Calculated properties

KBiCu2F8 (I422, tetragonal) / r2SCAN / energy above the convex hull 15 meV per atom / cohesive energy (E_coh) 3.81 eV atom⁻¹ / volumetric mass density 5.15 g cm⁻³ / energy of formation including the spin-orbit interaction -2.260 eV atom⁻¹
LaYbOs2Si2 (P4mm, tetragonal) / r2SCAN / number of 5d electrons per lanthanum atom in filled states 2.2 / centre of gravity of the occupied La 5d states with respect to the Fermi energy -2.25 eV / number of 4f electrons per lanthanum atom in filled states 0.2 / centre of gravity of the occupied La 4f states with respect to the Fermi energy -1.74 eV / number of 5d electrons per ytterbium atom in filled states 1.7 / centre of gravity of the occupied Yb 5d states with respect to the Fermi energy -3.47 eV
IrNb3Te6 (P6322, hexagonal) / r2SCAN / number of 5d electrons per iridium atom in filled states 8.1 / centre of gravity of the occupied Ir 5d states with respect to the Fermi energy -3.36 eV / number of 4d electrons per niobium atom in filled states 4.4 / centre of gravity of the occupied Nb 4d states with respect to the Fermi energy -2.61 eV / number of 5s electrons per tellurium atom in filled states 1.7 / centre of gravity of the occupied Te 5s states with respect to the Fermi energy -12.16 eV
CuMgO2 (Cmmm) / r2SCAN+U / net spin moment 0.00 μB/atom